Computed values

We ran r2SCAN meta-GGA on In1 Pd1 Y1 [P$\bar{6}$2m] and found that its C11 is 134 GPa, its C12 is 75.6 GPa, its C13 is 85.8 GPa, its C33 is 98.6 GPa and its C44 is 43.9 GPa.